Compound	Symmetry	Theory	Remark	Heat of formation [eV per atom]
Ga3AlP2Sb2	P3m1	PBEsol	-	-0.18
AuAgMg2O4	#65	r2SCAN	-	-1.53
AlTiLaGe2	#119	mBEEF	doubtful: it includes the strain energy of another functional's geometry	-0.64
GaAu2Y3Mg3	#189	HSE06	doubtful: it includes the strain energy of another functional's geometry	-0.65